1. ZrPt4Se8Te2 (space group P3m1): rVV10 elastic stiffness constant C33 40.72 GPa, elastic stiffness constant C44 21.16 GPa, Voigt-Reuss-Hill Poisson ratio ν_VRH 0.261
2. MgAgInTe3 (space group Cm), on the lattice of MgAgGaTe3: hybrid DFT (HSE06) computed minimum direct energy gap 1.388 eV
3. NiPO4 (space group I41/a), at 6 GPa: PBEsol+DMFT highest long-lived on-site d-electron moment in the paramagnetic (PM) phase 2.741 μ_B, maximum instantaneous local moment of a d shell 2.780 μ_B
4. TiAsO4F (space group C2/m): DFT (PBEsol) ΔE_f -2.23 eV atom⁻¹